DFT results

r2SCAN meta-GGA predicts that diffusion of the pair of substitutional Al and a vacancy on Ti sites along the Σ5 (310)[001] symmetric tilt grain boundary in rock-salt TiN (remark: not checked against measurements) has a defect segregation energy, E_seg, from the TiN bulk to the boundary (negative for attraction) of -0.21 eV. PBE0-D3(BJ) on r²SCAN+rVV10 geometries gives the reaction Si-C + H2O → Si-OH + H-C of one molecule with one Si-C bond in hydrogenated amorphous silicon carbonitride (a-SiCN:H, 39 at.% H, Si36N22C28H54 cell) (at one 1.92 Å bond picked for a low transition state, with the attacked Si bonded to 2 N and 2 C, and the leaving C to 1 H and 3 Si at angles of 93°, 102° and 146° to the bond) (remark: the same calculation in r2SCAN+rVV10 missed its lab check on reaction energies; the glass is a bond-switching model) a ΔrE relative to the infinitely separated molecule and glass, negative if exoergic of -1.03 eV. transition-state theory on r²SCAN+rVV10 predicts that the reaction [C2H3O2]* + WCl5 → Cl* + [C2H3O2]WCl4* at a full inhibitor layer of acetic acid (bound by AcOH + OH* → C2H3O2* + H2O; 5.4 per nm²) on OH-terminated amorphous Al2O3 (7.2 OH nm⁻²) (1.11 nm² cell, gas at 10 Pa) (remark: not checked against measurements; from a constrained structure, not a true saddle; one patch of a glass that a learned potential made; the reference layer relaxed to a lower form; the slab has a lower form; with estimated vibrations) has an Arrhenius activation energy of the surface reaction starting from the adsorbed state at 400 °C of 2.42 eV, a log10 of the frequency factor for reaction of the adsorbed molecule in s⁻¹ at 400 °C of 13.2, a log10(k/s⁻¹) from the adsorbed state at 400 °C of -4.9 and a log10 of the gross forward rate per site in s⁻¹ at 400 °C, not corrected for the reverse reaction of -9.4. DFT (PBEsol) predicts that the band of the bend of SiH bonded to two Ge and Si (4 modes per cell) at the reacting site before the step Si-H* + Hf(NMe2)4 → Si-Hf(NMe2)3* + HNMe2 on hydrogen-covered (100) face of Si0.5Ge0.5 (2×1 phase, one H bound to each dimer atom) (1.2 nm² cell) (remark: one random arrangement of the alloy) has an ω_harm (intensity-weighted mean) of 581 1/cm. HSE06 hybrid DFT predicts that C substituting for N (CN) in wurtzite aluminum nitride (charge +1, spin 1, about C1 symmetry, nucleus: Al with 3 N at 1.84 to 1.87 Å and 1 C at 2.04 Å, 2.04 Å from the atom with the most spin) (remark: the isotropic part lacks core polarization) has a principal ²⁷Al hyperfine coupling of smallest magnitude of 3.80 MHz, a principal ²⁷Al hyperfine coupling of second-largest magnitude of -15.5 MHz and a ²⁷Al principal hyperfine constant Aii (largest in magnitude) of -16.0 MHz. PBE0-D3(BJ)//ωB97X-D3(BJ) predicts that the gas-phase dissociative electron attachment e⁻ + InFBr2 → InFBr⁻ + Br (remark: not checked against measurements) has a thermochemical threshold at 0 K of -0.06 eV. HSE06//r²SCAN+rVV10 predicts that hydroxylated bixbyite In2O3(111) (3.4 bridging OH/nm²) after adsorption of 2.3 HCl/nm² (1.78 nm² cell) (remark: a rebuilt layer, which a real surface needn't reach) has a HOMO level of the slab's upper half relative to vacuum of -7.55 eV and a LUMO level of the upper half of the slab relative to vacuum of -4.66 eV. r²SCAN + T-matrix and Boltzmann transport gives Al substituting for Si (AlSi) in 3C-silicon carbide (charge -1, no free-carrier scattering) (remark: this method missed its lab check on dopants that give free carriers; the defect's scattering is probably a little low) a concentration of defects at which the phonon thermal conductivity at 300 K falls by 10% of 7.1e+19 cm⁻³. r²SCAN+rVV10 gives the ligand transfer F* + Hhfac → hfac* + HF, which hands hfac to a top Hf atom (originally bonded to 6 F) on HfF4(100) surface (1.52 nm² cell) a q_Bader(Hf, reacting atom) at the TS of 2.93 e, a q_Bader(F, reacting atom) at the TS of -0.72 e and a q_Bader(H, reacting atom) at the TS of 0.69 e. CCSD(T)//ωB97X-D3(BJ) predicts that the gas-phase dissociative electron attachment e⁻ + SiMe2(NCO) → SiMe2⁻ + NCO (remark: not checked against measurements) has a thermochemical threshold at 0 K of 3.60 eV. r²SCAN+rVV10 predicts that anatase TiO2 with 4 interstitial H and 1 Ti vacancy in 8 formula units (lowest arrangement found, stress-free, space group P1) (remark: not checked against measurements) has an oxygen character of the valence-band-edge states of 0.98 and a Ti weight at the conduction band minimum (CBM) of 0.98. r2SCAN meta-GGA predicts that S substituting for Co at the coincidence interface of Si-terminated CoSi2(111) with bcc Ta(110) (one solute atom per 1.22 nm², matched at 5:8 surface cells, rotated by 24.7°, Ta strained by 0.5% and -1.5%) (remark: this method missed its lab check; an idealized interface, with no sites tried inside the Ta; the conductor would break within itself first) has a Δ(2γ_int) per solute atom in the Rice-Wang model, solute on the CoSi2 fracture surface (negative = embrittling) of -2.03 eV and a change in interfacial work of separation ΔW_sep per area, solute on the CoSi2 side after fracture of -0.27 J/m^2.